With LDA, we obtain for trigonal Cd3BeO4 (P3m1) (remark: doubtful: it includes the strain energy of another functional's geometry) an E_f of -1.55 eV atom⁻¹.